compound; system; functional; remark; HR factor, q = 0, starting at the q = -1 geometry; accepting-mode phonon energy ħΩ for charge state 0, along the 0/-1 configuration coordinate [meV]; accepting-mode phonon energy ħΩ for charge state -1, along the 0/-1 configuration coordinate [meV]; photoluminescence linewidth at 0 K for recombination of a valence-band hole with the defect in charge state -1 [eV]
sapphire (Al₂O₃); interstitial Ta (Taᵢ), overall spin moment 1 μB when the defect charge is 0, 2 μB when it is -1, metastable arrangement when it is 0; HISS; "one charge is never the lowest (negative U); the spin is unsure; one vibration describes it poorly; such values missed their lab check"; 47; 42; 48; 0.52